DFT results

With classical Monte Carlo in a field (on HSE06's couplings and r²SCAN+U's moments), we obtain for V3O5F in Pmn21 a peak entropy change in 5 T per volume of 40 mJ/(cm³ K) and a peak entropy change in 5 T of 8.9 J/(kg K).